When an O atom (bonded to 4 In at 2.12 to 2.38 Å) in amorphous InZnO_x (In/Zn = 5/1) (quenched sample no. 6, free of defects) is calculated with r²SCAN (remark: such values missed their lab check; a learned potential made the glass), the oxygen-17 quadrupolar coupling C_Q is -2.09 MHz and the asymmetry parameter of the nuclear quadrupole interaction is 0.60.
When an O atom (bonded to 1 In, 1 Ga and 2 Zn; 3.47 Å from the defect) (the lower in coupling of 2 such) at an O vacancy with one H 3.6 Å away (charge -1; as H on metal; the missing O was bonded to 4 Zn; the metals nearest to the vacant site are Zn at 1.6 Å, In at 1.6 Å, Zn at 1.9 Å, Zn at 3.3 Å and Zn at 3.5 Å) in amorphous 1:3:6 indium-gallium-zinc oxide is calculated with LAK on r²SCAN geometries (remark: such values missed their lab check; a learned potential made the glass; metals trap two of the electrons, and in HSE06 such forms are almost never as stable as charge +1; the sign means little, as η is near 1), the oxygen-17 quadrupolar coupling C_Q is -2.76 MHz.